crystal  symmetry  case  theory  remark  E$_{sol}$ (no ZPE) [eV]  ΔE$_{sol}$ (with r2SCAN ZPE correction) [eV]
N1 Ta1  P$\bar{6}$2m  Br bound to the N vacancy, Br neighboring 5 Ta and 6 N, vacancy creation included, reference states: Br$_{2}$(g) for added Br, elemental nitrogen for removed N  r2SCAN+rVV10 on rescaled r2SCAN geometries  not checked against measurements  9.20  9.25